cubic LiScPtSi (lithium scandium platinum silicide) in F-43m; r2SCAN; energy of formation: -0.99 eV per atom
tetragonal Nb2W2CN in I-4m2; LDA (remark: doubtful: it includes the strain energy of another functional's geometry); energy of formation: -0.56 eV per atom
rhombohedral KNa2LaI6 (potassium sodium lanthanum iodide) in R3; r2SCAN+D3(BJ) (remark: doubtful: it includes the strain energy of another functional's geometry); energy of formation: -1.84 eV per atom
Zr6PtPd in Pm-3; LDA; energy of formation: -0.48 eV per atom
Sr2TiSnO6 in I4/m; r2SCAN; energy of formation: -2.96 eV per atom
cubic CuAg7P4 (copper silver phosphide) in P-43m; HSE06; energy of formation: 0.19 eV per atom
trigonal WTi5C4Si2 in P3m1; r2SCAN; energy of formation: -0.84 eV per atom
monoclinic HfZrSn2S8 (hafnium zirconium tin sulfide) in Cm; rVV10; energy of formation: -1.09 eV per atom
tetragonal Mg2BeHgTe4 (magnesium beryllium mercury telluride) in P-42m; HSE06; energy of formation: -0.68 eV per atom
rhombohedral NaLaSe2 (sodium lanthanum selenide) in R-3m; PBEsol; energy of formation: -1.72 eV per atom
tetragonal ScAg2GaS4 (scandium silver gallium sulfide) in I-4; LDA; energy of formation: -0.88 eV per atom
orthorhombic perovskite cadmium metastannate; HSE06; energy of formation: -1.44 eV per atom
Sc4Au6CuAg in I4mm; LDA (remark: doubtful: it includes the strain energy of another functional's geometry); energy of formation: -0.73 eV per atom
Na2MoF5 in P4/mmm; r2SCAN (remark: not the ground state); energy of formation: -2.58 eV per atom
tetragonal YAu4 intermetallic in I4/mmm; HSE06; energy of formation: -0.54 eV per atom
MnNiCu2 in I4/mmm; vdW-DF-cx (remark: doubtful: it includes the strain energy of another functional's geometry); energy of formation: 0.04 eV per atom
orthorhombic Ca2Mg2AsSe2Cl in Imm2; r2SCAN+rVV10; energy of formation: -1.71 eV per atom
Sn2PtS2Se4 in P3m1; GAM (remark: doubtful: it includes the strain energy of another functional's geometry); energy of formation: -0.13 eV per atom
LaCu3Ge in Cm; PET-OMat-S (machine-learned potential); energy of formation: -0.34 eV per atom
orthorhombic Rb3Na2I5 (rubidium sodium iodide) in Immm; r2SCAN; energy of formation: -1.72 eV per atom
MgZn2Te3 in P31m; OFR2; energy of formation: -0.62 eV per atom
Co2SnGe2 in P-3m1; HSE06; energy of formation: 0.20 eV per atom
SrMgCu2 in R3m; optB88-vdW (remark: doubtful: it includes the strain energy of another functional's geometry); energy of formation: -0.09 eV per atom
rhombohedral B3N2As in R32; r2SCAN+rVV10; energy of formation: -0.60 eV per atom